Simulation summary

crystal; system; functional; remark; result
an isolated pair of neutral Cl and Kr atoms; lowest electronic state found, relative to the separate atoms; scalar-relativistic LDA; not checked against measurements; "interatomic potential energy U(r) at r = 1.1 Å 80.53 eV; interatomic potential energy U(r) at r = 1.2 Å 53.05 eV; interatomic potential energy U(r) at r = 1.3 Å 35.30 eV; interatomic potential energy U(r) at r = 1.4 Å 23.97 eV; interatomic potential energy U(r) at r = 1.5 Å 16.79 eV; interatomic potential energy U(r) at r = 1.6 Å 11.50 eV"
isolated Si⁰–Sc⁰ atom pair; lowest state found, referenced to the free atoms; scalar-relativistic PBE0; not checked against measurements; "interatomic potential energy U(r) at r = 1.6 Å 4.398 eV; interatomic potential energy U(r) at r = 1.8 Å 0.677 eV; interatomic potential energy U(r) at r = 2 Å -0.977 eV; interatomic potential energy U(r) at r = 2.2 Å -1.708 eV"
isolated Ge⁰–Mo⁰ atom pair; lowest state found, referenced to the free atoms; scalar-relativistic MP2; not checked against measurements; "interatomic potential energy U(r) at r = 1 Å 149.3 eV; interatomic potential energy U(r) at r = 1.1 Å 96.07 eV; interatomic potential energy U(r) at r = 1.2 Å 62.14 eV; interatomic potential energy U(r) at r = 1.3 Å 39.87 eV; interatomic potential energy U(r) at r = 1.4 Å 24.98 eV; interatomic potential energy U(r) at r = 1.5 Å 15.13 eV"
isolated N⁰–Cs⁰ atom pair; lowest state found, referenced to the free atoms; scalar-relativistic MP2; not checked against measurements; "interatomic potential energy U(r) at r = 1.8 Å 0.896 eV; interatomic potential energy U(r) at r = 2 Å 0.274 eV; interatomic potential energy U(r) at r = 2.2 Å -0.557 eV"
isolated Mg⁰–Sn⁰ atom pair; lowest state found, referenced to the free atoms; scalar-relativistic CCSD(T); not checked against measurements; "interatomic potential energy U(r) at r = 2 Å 2.108 eV; interatomic potential energy U(r) at r = 2.2 Å 0.460 eV; interatomic potential energy U(r) at r = 2.4 Å -0.337 eV"
isolated Zn⁰–Pt⁰ atom pair; lowest state found, referenced to the free atoms; scalar-relativistic r²SCAN; not checked against measurements; "interatomic potential energy U(r) at r = 0.8 Å 466.3 eV; interatomic potential energy U(r) at r = 0.9 Å 281.9 eV"
an isolated pair of neutral B and In atoms; lowest electronic state found, relative to the separate atoms; scalar-relativistic CCSD(T); not checked against measurements; "interatomic potential energy U(r) at r = 1.5 Å 4.667 eV; interatomic potential energy U(r) at r = 1.6 Å 2.481 eV; interatomic potential energy U(r) at r = 1.8 Å -0.094 eV; interatomic potential energy U(r) at r = 2 Å -1.116 eV"
isolated F⁰–Cd⁰ atom pair; lowest state found, referenced to the free atoms; scalar-relativistic CCSD(T); not checked against measurements; "interatomic potential energy U(r) at r = 1.1 Å 41.67 eV; interatomic potential energy U(r) at r = 1.2 Å 24.68 eV; interatomic potential energy U(r) at r = 1.3 Å 13.78 eV; interatomic potential energy U(r) at r = 1.4 Å 6.919 eV; interatomic potential energy U(r) at r = 1.5 Å 2.693 eV; interatomic potential energy U(r) at r = 1.6 Å 0.167 eV"
isolated Kr⁰–La⁰ atom pair; lowest state found, referenced to the free atoms; scalar-relativistic PBE0; not checked against measurements; "interatomic potential energy U(r) at r = 0.35 Å 7924.8 eV; interatomic potential energy U(r) at r = 0.4 Å 5416.3 eV; interatomic potential energy U(r) at r = 0.45 Å 3847.9 eV; interatomic potential energy U(r) at r = 0.5 Å 2836.8 eV; interatomic potential energy U(r) at r = 0.6 Å 1645.6 eV; interatomic potential energy U(r) at r = 0.7 Å 974.8 eV"
isolated Ne⁰–Cd⁰ atom pair; lowest state found, referenced to the free atoms; scalar-relativistic CCSD(T); not checked against measurements; "interatomic potential energy U(r) at r = 1.8 Å 3.076 eV; interatomic potential energy U(r) at r = 2 Å 1.550 eV; interatomic potential energy U(r) at r = 2.2 Å 0.820 eV; interatomic potential energy U(r) at r = 2.4 Å 0.444 eV; interatomic potential energy U(r) at r = 2.6 Å 0.240 eV; interatomic potential energy U(r) at r = 2.8 Å 0.128 eV"
isolated Tc⁰–La⁰ atom pair; lowest state found, referenced to the free atoms; scalar-relativistic MP2; "not checked against measurements; less sure, as one determinant describes the pair poorly"; interatomic potential energy U(r) at r = 0.8 Å 650.4 eV
pair of neutral Ag atoms in vacuum; lowest state found, referenced to the free atoms; scalar-relativistic CCSD(T); not checked against measurements; "interatomic potential energy U(r) at r = 1.8 Å 5.776 eV; interatomic potential energy U(r) at r = 2 Å 0.909 eV; interatomic potential energy U(r) at r = 2.2 Å -1.006 eV; interatomic potential energy U(r) at r = 2.4 Å -1.625 eV"
isolated Zn⁰–Ba⁰ atom pair; lowest state found, referenced to the free atoms; scalar-relativistic MP2; not checked against measurements; "interatomic potential energy U(r) at r = 2.8 Å 0.915 eV; interatomic potential energy U(r) at r = 3 Å 0.674 eV; interatomic potential energy U(r) at r = 3.25 Å 0.431 eV"
isolated K⁰–Ba⁰ atom pair; lowest state found, referenced to the free atoms; scalar-relativistic ωB97M-V; not checked against measurements; "interatomic potential energy U(r) at r = 1.2 Å 94.22 eV; interatomic potential energy U(r) at r = 1.3 Å 67.80 eV; interatomic potential energy U(r) at r = 1.4 Å 49.41 eV; interatomic potential energy U(r) at r = 1.5 Å 35.97 eV; interatomic potential energy U(r) at r = 1.6 Å 26.53 eV; interatomic potential energy U(r) at r = 1.8 Å 14.84 eV"
isolated Fe⁰–Hg⁰ atom pair; lowest state found, referenced to the free atoms; scalar-relativistic MP2; not checked against measurements; "interatomic potential energy U(r) at r = 1.5 Å 22.14 eV; interatomic potential energy U(r) at r = 1.8 Å 6.586 eV; interatomic potential energy U(r) at r = 2.4 Å 0.556 eV; interatomic potential energy U(r) at r = 2.6 Å 0.225 eV"
isolated Ca⁰–Ga⁰ atom pair; lowest state found, referenced to the free atoms; scalar-relativistic r²SCAN; not checked against measurements; "interatomic potential energy U(r) at r = 0.5 Å 1147.2 eV; interatomic potential energy U(r) at r = 0.6 Å 612.5 eV; interatomic potential energy U(r) at r = 0.7 Å 356.7 eV; interatomic potential energy U(r) at r = 0.8 Å 223.5 eV; interatomic potential energy U(r) at r = 0.9 Å 146.2 eV; interatomic potential energy U(r) at r = 1 Å 97.31 eV"
an isolated pair of neutral Co and Tl atoms; lowest electronic state found, relative to the separate atoms; scalar-relativistic CCSD(T); "not checked against measurements; lacks spin-orbit coupling, which matters here; less sure, as one determinant describes the pair poorly"; "interatomic potential energy U(r) at r = 1.3 Å 50.77 eV; interatomic potential energy U(r) at r = 1.4 Å 32.71 eV; interatomic potential energy U(r) at r = 1.5 Å 21.45 eV"
an isolated pair of neutral Co and Pt atoms; lowest electronic state found, relative to the separate atoms; scalar-relativistic ωB97M-V; not checked against measurements; "interatomic potential energy U(r) at r = 0.8 Å 420.7 eV; interatomic potential energy U(r) at r = 0.9 Å 247.0 eV"
isolated Y⁰–Zr⁰ atom pair; lowest state found, referenced to the free atoms; scalar-relativistic r²SCAN; "not checked against measurements; r2SCAN's free Zr atom has a configuration that isn't the lowest in CCSD(T)"; "interatomic potential energy U(r) at r = 1.1 Å 130.8 eV; interatomic potential energy U(r) at r = 1.2 Å 84.57 eV; interatomic potential energy U(r) at r = 1.3 Å 54.94 eV; interatomic potential energy U(r) at r = 1.4 Å 35.53 eV; interatomic potential energy U(r) at r = 1.5 Å 22.48 eV; interatomic potential energy U(r) at r = 1.6 Å 13.82 eV"
an isolated pair of neutral Li and Cr atoms; lowest electronic state found, relative to the separate atoms; scalar-relativistic ωB97M-V; not checked against measurements; "interatomic potential energy U(r) at r = 1.3 Å 5.580 eV; interatomic potential energy U(r) at r = 1.4 Å 3.802 eV; interatomic potential energy U(r) at r = 1.5 Å 2.528 eV; interatomic potential energy U(r) at r = 1.6 Å 1.576 eV; interatomic potential energy U(r) at r = 1.8 Å 0.282 eV; interatomic potential energy U(r) at r = 2 Å -0.477 eV"
pair of neutral Na atoms in vacuum; lowest state found, referenced to the free atoms; scalar-relativistic Hartree-Fock; not checked against measurements; "interatomic potential energy U(r) at r = 0.8 Å 95.01 eV; interatomic potential energy U(r) at r = 0.9 Å 57.77 eV; interatomic potential energy U(r) at r = 1 Å 35.48 eV; interatomic potential energy U(r) at r = 1.1 Å 22.25 eV; interatomic potential energy U(r) at r = 1.2 Å 14.37 eV; interatomic potential energy U(r) at r = 1.3 Å 9.608 eV"
isolated Ge⁰–Hf⁰ atom pair; lowest state found, referenced to the free atoms; scalar-relativistic ωB97M-V; not checked against measurements; "interatomic potential energy U(r) at r = 0.8 Å 461.4 eV; interatomic potential energy U(r) at r = 0.9 Å 280.6 eV"
an isolated pair of neutral Sb and Os atoms; lowest electronic state found, relative to the separate atoms; scalar-relativistic CCSD(T); not checked against measurements; "interatomic potential energy U(r) at r = 0.45 Å 5848.7 eV; interatomic potential energy U(r) at r = 1 Å 304.9 eV"
an isolated pair of neutral Os and Pt atoms; lowest electronic state found, relative to the separate atoms; scalar-relativistic PBE0; "not checked against measurements; lacks spin-orbit coupling, which matters here"; "interatomic potential energy U(r) at r = 1.8 Å 2.408 eV; interatomic potential energy U(r) at r = 2 Å -2.027 eV; interatomic potential energy U(r) at r = 2.2 Å -3.256 eV"